Computed values

When La8As4Sb3P (I4/mmm) is calculated with PET-OMat-S+D3(BJ) (machine-learned potential), the volume is 30 Å3/atom. We ran SevenNet-0 (machine-learned potential) on BiNiO3 (R-3c) and found that its volume is 11 Å3/atom.